compound  symmetry  case  theory  remark  result
orthorhombic InGaAl2N3P  Ima2  -  r²SCAN  -  volume 14.0 Å³ per atom
NaUO3  Pm-3m  -  TASK  doubtful  mean electron mass 2.57 electron masses
orthorhombic CoPtNiSi3  Pmm2  +1% biaxial strain in the (100) plane  r²SCAN  -  volume 13.5 Å³ per atom
rhombohedral BaCa2Zn2CdSn  R3m  -  PET-OMAD-S (machine-learned potential)  -  lowest optical phonon at the zone centre (negative if imaginary) 38.74 cm⁻¹
monoclinic FeCo3Ni3  Cm  -  PBEsol+DMFT  -  largest lasting moment of a d shell in the paramagnet 1.991 μB; largest instantaneous moment of a d shell 2.470 μB
trigonal MgCd5S2Te4  P3m1  -  GGA-PBEsol  without LO-TO splitting  top optical phonon 360 cm⁻¹
monoclinic Sr2Bi2O2Se3  C2/m  at 4 GPa  GGA-PBEsol  -  computed smallest direct gap 1.059 eV
orthorhombic PbSi4C7  Amm2  -  rev-vdW-DF2  -  volume 14.7 Å³ per atom
NpP  Fm-3m  -  GGA-PBEsol  -  bulk modulus 102 GPa
Sr3Al3Si2NbO14  P321  -  optB88-vdW  doubtful: it includes the strain energy of another functional's geometry  energy of formation -3.36 eV per atom
monoclinic YbCo2O4  P2/m  -  r²SCAN  -  density 7.262 g/cm³; mean distance to the nearest neighbour 1.875 Å; lattice constant c 8.415 Å; β of the conventional cell 102.9 °; mean distance from the Co site to its 5 nearest neighbours 1.948 Å
C6H4BBrO2  C2/c  -1.5% biaxial strain in the (001) plane  HSE06+D3  -  computed smallest direct gap 4.848 eV